formula; case; method; remark; result
first intermediate in the aqueous cleavage of the In-O bond of [In(OH)3-OSi(OH)3]⁻ (a cluster model of a silicate of In) by HF; "3 further explicit waters, etchant at 1 mol/L, a path on which the metal first binds the new group; at this point: with the bond whole and a new group other than water on the metal"; B3LYP-D4/C-PCM; -; "In–O distance to the leaving group 2.114 Å; In-F bond length (entering group) 2.142 Å; angle θ between the newly formed bond and the bond to the leaving group (LG) 91 deg"
reaction Ir(CH3C(O)CHC(CH2)O)(acac)2* → Ir(acac)2* + CH3C(O)CHC(CH2)O* on Si-terminated IrSi(011) (axes b < a < c); acac: acetylacetonate; r2SCAN+rVV10//rev-vdW-DF2; this method puts whole depositions too far uphill; reaction energy with each species adsorbed separately -2.41 eV